First-principles data

Ba3SiO (space group Pnma, #62) by r²SCAN+rVV10 => mean linear thermal expansion (100 K) 8.4 ppm/K, mean linear thermal expansion (200 K) 11.3 ppm/K, mean linear thermal expansion (300 K) 12.0 ppm/K, mean linear thermal expansion (400 K) 12.3 ppm/K, mean linear thermal expansion (500 K) 12.5 ppm/K, mean linear thermal expansion (700 K) 12.6 ppm/K
SrZnSn (space group P6_3/mmc, #194) by r²SCAN + SOC (remark: The undoped crystal's own electrons and holes change the coefficient by 10 μV/K or more up to 10²⁰ per cm³ at 300 K, up to 10²⁰ at 600 K and up to 10²⁰ at 900 K, and the second set's often at heavier doping and lower temperature too. Those values, of which some even have their sign reversed, hang on the overlap, and on giving electrons and holes the same relaxation time. r2SCAN can close a real gap. HSE06 gives these bands no gap) => undoped conductivity over relaxation time (a, 300 K) 35 ×10¹⁸ per Ω m s, undoped conductivity over relaxation time (a, 600 K) 43 ×10¹⁸ per Ω m s, undoped conductivity over relaxation time (a, 900 K) 52 ×10¹⁸ per Ω m s, undoped conductivity over relaxation time (c, 300 K) 14 ×10¹⁸ per Ω m s, undoped conductivity over relaxation time (c, 600 K) 15 ×10¹⁸ per Ω m s, undoped conductivity over relaxation time (c, 900 K) 17 ×10¹⁸ per Ω m s